Computed values

Within r²SCAN+rVV10, C<sub>6</sub>H<sub>6</sub>Br<sub>2</sub> (P3<sub>2</sub>21, trigonal) is found to have an effective mass of electrons of 2.40 m0. Within r2SCAN, CaYO2Cl (C2/m) is found to have an effective mass of electrons of 0.47 m0. RaEuCuFeO<sub>5</sub> (P4mm, tetragonal) was studied in r²SCAN+U, where its effective mass of electrons equals 14.00 m0. Within r²SCAN+rVV10, In<sub>2</sub>ZrBr<sub>4</sub>Cl<sub>2</sub> (C2/m, monoclinic) is found to have an effective mass of electrons of 1.60 m0. Within r²SCAN+rVV10, Sr<sub>4</sub>Se<sub>3</sub>S (R-3m, rhombohedral) is found to have an effective mass of electrons of 0.40 m0. lithium dysprosium tetraphosphate (C2/c, monoclinic) was studied in r2SCAN, where its effective mass of electrons equals 0.54 m0. Within r²SCAN+U+rVV10, RbCoBr<sub>3</sub> (P6<sub>3</sub>/mmc, hexagonal) is found to have an effective mass of electrons of 23.00 m0. Within r²SCAN+U, CoFeTa4O12 (Cmmm) is found to have an effective mass of electrons of 2.00 m0. BaGeSe<sub>2</sub> (Pmc2<sub>1</sub>, orthorhombic) was studied in r²SCAN+rVV10, where its effective mass of electrons equals 0.45 m0. MgCdSe<sub>2</sub> (P3m1, trigonal) was studied in r²SCAN+rVV10, where its effective mass of electrons equals 0.17 m0. BaSi<sub>2</sub>As<sub>2</sub> (P4<sub>2</sub>mc, tetragonal) was studied in r²SCAN+rVV10, where its effective mass of electrons equals 0.50 m0. Within r2SCAN, PbTaNbO<sub>6</sub> (P-31c, trigonal) is found to have an effective mass of electrons of 1.30 m0. MgCoMn<sub>3</sub>O<sub>8</sub> (R-3m, rhombohedral) was studied in r²SCAN+U, where its effective mass of electrons equals 1.70 m0. Within r²SCAN+rVV10, CaMg2SnCl8 (P2/m) is found to have an effective mass of electrons of 2.10 m0. FrIrTeO<sub>6</sub> (Imma, orthorhombic) was studied in r2SCAN, where its effective mass of electrons equals 1.00 m0. Within r2SCAN, LiTlSrF<sub>6</sub> (P312, trigonal) is found to have an effective mass of electrons of 0.87 m0. Within r²SCAN+rVV10, K<sub>5</sub>AgI<sub>4</sub> (I4/mmm, tetragonal) is found to have an effective mass of electrons of 0.60 m0. Within r2SCAN, NaMgHgF<sub>5</sub> (C2/c, monoclinic) is found to have an effective mass of electrons of 0.81 m0. Tl5LaSe4 (C2/m) was studied in r²SCAN+rVV10, where its effective mass of electrons equals 0.31 m0. Within r²SCAN+U, β-manganese pyrovanadate (C2/m, monoclinic) is found to have an effective mass of electrons of 2.40 m0. Within r²SCAN+rVV10, K<sub>2</sub>AuAt (P2<sub>1</sub>/m, monoclinic) is found to have an effective mass of electrons of 0.56 m0. Cs<sub>2</sub>Pb<sub>2</sub>ICl<sub>5</sub> (Amm2, orthorhombic) was studied in r²SCAN+rVV10, where its effective mass of electrons equals 0.31 m0. KCaMoCl<sub>6</sub> (P-31c, trigonal) was studied in r²SCAN+U+rVV10, where its effective mass of electrons equals 20.00 m0. Within r²SCAN+rVV10, NH<sub>4</sub>CaBr<sub>3</sub> (Pnma, orthorhombic) is found to have an effective mass of electrons of 0.39 m0.